We ran HSE12 on CdHgSeTe (space group R3m) (+1% biaxial strain in the (0001) plane) and found that its V/N is 32.4 Å³ per atom.

When RbK₂ReO₄ (space group I4̄) (at 10 GPa) is calculated with PBEsol, the V/N is 15.5 Å³ per atom.

When Ni₆Ge₂Si (space group P6̄2m) is calculated with PET-OMat-S (machine-learned potential) (remark: without LO-TO splitting), the highest optical phonon frequency at Γ is 390 cm-1.

When Sc3TaO (space group Pm-3m) is calculated with HSE06 (remark: doubtful: it includes the strain energy of another functional's geometry), the formation energy is -1.03 eV per atom.